First-principles data

| crystal | case | functional | remark | calculated energy gap of the unreacted thin slab including surface states [eV] | calculated band gap E_g of the thin slab with surface states at the transition-state geometry [eV] | calculated energy gap of the reacted thin slab including surface states once any gaseous product has left [eV] |
|---|---|---|---|---|---|---|
| Si(100)-2×1 saturated with coadsorbed OH and H (one pair per dimer, all OH on one side of the row) | reaction O-H* + SiH2Cl2 → O-SiH2Cl* + HCl (first ligand exchange), simulation cell of area 1.18 nm² | r2SCAN+rVV10 | its k-points omit Γ, so the gap may be too wide | 1.55 | 1.56 | 1.55 |